## TaN [P-6m2], added Cd atom, having taken the site of one Ta, which it pushed off
r²SCAN results
remark: a structure wasn't relaxed in its final electronic state
q_Bader(Cd): 0.30 e
Cd magnetic moment: 0 μB
relaxation volume: 30.1 Å³
closest Cd-N contact: 2.14 Å
closest Cd-Ta contact: 2.27 Å